r2SCAN gives InAs (F-43m) with Sn on 3.12% of the As sites (5.6×10²⁰ cm⁻³) (periodic array of neutral dopants, at the undoped r2SCAN+rVV10 lattice, no spin-orbit coupling) (remark: not checked against measurements) a band-unfolding weight on the Fermi surface of 64 %, a Sn contribution to the band at the Fermi level of 15 % and a contribution of the replaced host atom to the band at the Fermi surface before doping of 2.3 %.

r2SCAN gives P-4m2 Si₃Ge with 1.9×10²⁰ In atoms/cm³ occupying 0.521% of the Si positions (ordered alloy, periodic neutral dopants, site beside 2 Si and 2 Ge, undoped r2SCAN lattice, site symmetry mm2, no SOC) (remark: not checked against measurements; another form is close in energy, and other methods may prefer it) a band-unfolding weight on the Fermi surface of 63 %, an In contribution to the band at the Fermi level of 5.2 % and a contribution of the replaced host atom to the band at the Fermi surface before doping of 0.3 %.

LAK on r2SCAN+rVV10 geometries predicts that 2H-MoS₂ (P63/mmc) with a substitutional Re_Mo density of 5.8×10²⁰ cm⁻³ (3.12% of the Mo sublattice) (neutral dopants periodically arranged in the layered bulk, cell fixed to the undoped r2SCAN+rVV10 one, spin-orbit interaction omitted) (remark: not checked against measurements) has a band-unfolding weight on the Fermi surface of 81 %, a Re contribution to the band at the Fermi level of 8.1 % and a contribution of the replaced host atom to the band at the Fermi surface before doping of 2.3 %.

LAK on r2SCAN geometries gives R3m-phase InGaZnO₄ doped on the O site at Br/(Br + O) = 6.25 at.% (3.1×10²¹ Br atoms/cm³) (layered crystal, Ga and Zn never sharing a layer, neutral dopant supercell, 3m site bonded to 1 Ga and 3 Zn, cell not relaxed after doping (undoped r2SCAN lattice), no spin-orbit) (remark: not checked against measurements; the structure may be peculiar to so small a cell) a band-unfolding weight on the Fermi surface of 64 %, a Br contribution to the band at the Fermi level of 1.0 % and a contribution of the replaced host atom to the band at the Fermi surface before doping of 2.6 %.